Calculated properties

1. gas-phase silylation MoHCp(CO)3 + Si2H6 → Mo(SiH3)Cp(CO)3 + SiH4: ωB97X-D3(BJ) Mo-Si distance (new bond, first product) 2.54 Å, Mo-Si Mayer BO (bond formed, product 1) 0.81, q_Mo (Hirshfeld, product 1) 0.29 e, d(Si–H) of the new bond in the second product 1.48 Å, Mayer bond order of the second product's new silicon–hydrogen bond 0.96, Hirshfeld charge on Si in the second product 0.29 e
2. non-crystalline In–Ga–Zn oxide with [In]:[Ga]:[Zn] = 2:1:3, In atom (bonded to 5 O; to 6 O without the defect; 2.50 Å from the defect) at an O vacancy holding one H (charge +1; as H on metal; the missing O was bonded to 2 In and 2 Zn; nearest metals Zn at 1.8 Å, In at 2.0 Å, In at 2.5 Å, Zn at 2.7 Å and In at 3.5 Å): HSE06 on r²SCAN geometries (remark: such values missed their lab check, which had only other elements; a learned potential made the glass) C_Q (e²qQ/h) of ¹¹⁵In -216 MHz
3. unmodified AlN (101̄0) surface, ordered monolayer of the alcohol C10H5F17O (R-OH → RO* + H*, R = 1H,1H,2H,2H-perfluorodecyl, H* on a surface anion), 2.16 molecules per square nanometre, with 1 in the computational cell: rev-vdW-DF2 (remark: this kind of calculation missed its lab check; such changes were mostly too negative) work function shift relative to the uncoated surface, from the vacuum potential step in the absence of band bending -0.40 eV
4. gas-phase reaction of InF₃ with (CH₃)₂NNH₂ to form In(CH₃N(CH₃)NH)F₂ by proton transfer and HF elimination: collision-limit rate theory on CCSD(T)//ωB97X-D3(BJ) (remark: the same calculation in ωB97M-V missed its lab check on rates; no saddle was found, and the real rate may be far lower; the pair may be trapped as a complex) common logarithm of an upper bound on the second-order rate coefficient in cm³ molecule⁻¹ s⁻¹ at 100 °C in the infinite-pressure limit -10.8, common logarithm of an upper bound on the second-order rate coefficient in cm³ molecule⁻¹ s⁻¹ at 200 °C in the infinite-pressure limit -10.7, common logarithm of an upper bound on the second-order rate coefficient in cm³ molecule⁻¹ s⁻¹ at 300 °C in the infinite-pressure limit -10.7, common logarithm of an upper bound on the second-order rate coefficient in cm³ molecule⁻¹ s⁻¹ at 400 °C in the infinite-pressure limit -10.6
5. Si₀.₅Ge₀.₅(100) 2×1 with a single F bonded to each dimer atom, etch step (*Ge)GeF3 + H(g) → *Ge• + GeHF3(g) (H• breaking the last Ge-Ge back bond; once the site has reacted with 2 F2), 1.22 nm² supercell: RPBE//r²SCAN+rVV10 (remark: not checked against measurements; its electronic state is in doubt; one random arrangement of the alloy) ΔE_rxn (separated reactants → adsorbed products, before desorption) -1.99 eV, product desorption energy -0.25 eV
6. a single Au adatom on bare TaC(100): r²SCAN+rVV10 shortest adatom–Ta bond length at the global-minimum site 2.80 Å, adsorption height at the most stable site, measured from the clean surface's topmost atom 2.23 Å, Bader charge in the most favourable adsorption site -0.52 e, abs(ms) of the adatom from Hirshfeld partitioning, lowest-energy adsorption site 0.00 Bohr magnetons
7. gas-phase reaction AlH(CH₃)₂ + HN(CH₃)₂ → AlH(N(CH₃)₂)(CH₃) + CH₄: r²SCAN-D4//ωB97X-D3(BJ) heat of reaction ΔH at 298 K -105.4 kJ/mol
8. hydroxylated m-HfO₂(1̄11) with terminal and bridging OH coverages of 2.3 and 2.3 nm⁻², Co atom (bonded to N and 3 C) of intact adsorbed Co(CO)3(NO), adsorption density 0.76 nm⁻²: r²SCAN on r²SCAN+rVV10 geometries (remark: a bond of the surface opens) ground-state QTAIM charge of Co 0.69 e, Bader charge on Co in the core-hole state, including the charge of the hole 0.54 e, increase in the adsorbate's Bader electron population with the core hole (an overestimate of the charge transfer) 0.21
9. TaCl5 adsorbed on hydroxylated β-Ga2O3(010), with 5.8 terminal OH and 5.8 bridging OH per nm², coverage 0.73 per nm², intact: ωB97M-V//r²SCAN+rVV10 (remark: not checked against measurements; a bond of the surface opens) adsorption energy, negative when adsorption is favourable -2.33 eV
10. non-crystalline In–Ga–Zn oxide with [In]:[Ga]:[Zn] = 1:1:4, Zn atom (neighbours O at 1.90, 1.95, 2.04 and 2.09 Å; nearest metal Zn at 2.98 Å), pristine, quenched model 6: LAK ΔSCF on r²SCAN geometries (remark: not checked against measurements; a learned potential made the glass) EB(Zn 2p) − ⟨EB(Zn 2p, defect-free film)⟩ 0.11 eV
11. Si(111) with every top Si atom bearing a single F, removal of one surface atom as SiF(g), 1.15 nm² supercell: RPBE//r²SCAN+rVV10 (remark: not checked against measurements; an upper bound) lowest removal energy found among the sites, with any ligands supplied by the surface 4.98 eV
12. SiH₂I₂* dissociation to SiH₂I* and I* on CH₃CH(CH₃)O-precovered (4.4 nm⁻²), Si-terminated C54-TiSi₂(111), supercell area of 1.36 nm²: harmonic transition-state theory on r²SCAN+rVV10//rev-vdW-DF2 (remark: the same calculation in rev-vdW-DF2 missed its lab check on clean surfaces' barriers; the surface itself rearranges; the layer rearranges into a lower form than its reference; an adsorbed state may be short-lived; the layer has a lower arrangement that the search missed; counts from the reactant's rearranged layer; the top may be too high, as its layer is in a higher form than the reactant's; the search may have missed a lower arrangement of the layer; getting through the layer probably has a higher barrier; no saddle, and the path may rise further) log10 k_fwd (s⁻¹) at 200 °C -2.1, log10 k_fwd (s⁻¹) at 300 °C 0.3, log10 k_fwd (s⁻¹) at 400 °C 1.9